Computed values

According to r²SCAN, W8Pt (I4/mmm) (at 16 GPa) has a unit-cell parameter a of 9.294 Å, a unit cell dimension c of 3.179 Å, a calculated density of 20.15 g/cm3, an average nearest-neighbor distance of 2.678 Å, a minimum first-shell distance around W of 2.646 Å and a longest W–X distance (X = first-shell neighbor) of 3.179 Å.
According to PBEsol, Mn2Ga2Si (No. 164) (spins ferromagnetic) has a unit-cell parameter a of 4.009 Å, a unit cell dimension c of 4.997 Å, a calculated density of 6.625 g/cm3 and an average nearest-neighbor distance of 2.414 Å.